First-principles data

non-crystalline InGaZnO4, O atom (neighbours Ga at 1.87 Å (which has 3 O), In at 2.12 Å (6 O), In at 2.21 Å (6 O); 3.26 Å from the defect) at an O vacancy holding one H (charge 0; as H on metal; the missing O was bonded to 2 Ga and 1 Zn; nearest metals Zn at 1.8 Å, Ga at 1.9 Å, Ga at 1.9 Å, Zn at 3.2 Å and In at 3.3 Å) by LAK on r²SCAN geometries (remark: a learned potential made the glass; it may ionize in a larger cell; this form is never the stable one in HSE06) -> l = 0 component of the spin population in the atom's PAW augmentation sphere 0.006 electrons, p contribution to the atom's net spin in its projector augmented-wave (PAW) sphere 0.032 electrons